{"formula": "Co3RuSiGe", "sg": "Pm", "xc": "DFT (r2SCAN)", "remark": "doubtful: it includes the strain energy of another functional's geometry", "formation energy [eV/atom]": -0.14}
{"formula": "Bi2CoFeO6", "sg": "R3", "xc": "MACE-MPA-0 (machine-learned potential)", "bulk modulus B0 [GPa]": 73}